{"compound": "substitutional nitrogen (N_O) near the interface in an amorphous HfO2-on-InGa3Zn2O8 stack, both layers amorphous", "system": "within a-HfO2, 5.5 Å beyond interface 1, first shell of 4 Hf", "method": "TASK", "remark": "one site in one model; includes a wider rearrangement of the stack; the same calculation in HSE06 missed its lab check", "transition level above valence band of amorphous InGa3Zn2O8 (+2/-1) [eV]": 1.80}